Calculated properties

chalcopyrite CuGaTe2 [I-42d]; HSE06; theoretical smallest direct band-gap energy E_g,dir 1.33 eV; theoretical band gap with SOC 1.09 eV; calculated density 5.83 g/cc; decomposition energy (negative if stable) -73 meV per atom; vs experiment: band gap 1.23 eV (chalcopyrite), band gap 1.2 eV (chalcopyrite, 300 K), density 5.99 g/cm³ (chalcopyrite)
ZnBe3Te4 [I-42m]; r2SCAN; theoretical smallest direct band-gap energy E_g,dir 2.43 eV
Ruddlesden-Popper Ba₂SnO₄ [I4/mmm]; HSE06; theoretical smallest direct band-gap energy E_g,dir 4.72 eV
Y4Zr3O12 [P-1]; HSE06; theoretical smallest direct band-gap energy E_g,dir 5.98 eV
Ba₂ZnTeO₆ [Fm-3m]; HSE06; theoretical smallest direct band-gap energy E_g,dir 2.67 eV
Al₂SiTe [P-3m1]; HSE06; theoretical smallest direct band-gap energy E_g,dir 0.72 eV; theoretical band gap with SOC 0.42 eV
CaGeO₃ garnet; HSE06; theoretical smallest direct band-gap energy E_g,dir 4.65 eV
Sr4GaON3 [Pbca]; HSE06; theoretical smallest direct band-gap energy E_g,dir 2.29 eV; theoretical band gap with SOC 2.27 eV
AgMg₂GaS₄ [I-42m]; HSE06; theoretical smallest direct band-gap energy E_g,dir 3.33 eV
In₂Ge₂O₇ [C2/m]; HSE06; theoretical smallest direct band-gap energy E_g,dir 3.89 eV; theoretical band gap with SOC 3.89 eV; calculated density 5.67 g/cc; decomposition energy (negative if stable) -27 meV per atom
SrTeO₄ [Pbcn]; HSE06; theoretical smallest direct band-gap energy E_g,dir 4.46 eV; calculated density 5.02 g/cc; decomposition energy (negative if stable) -130 meV per atom
MgHgTe2 [I-42d]; HSE06; theoretical smallest direct band-gap energy E_g,dir 1.57 eV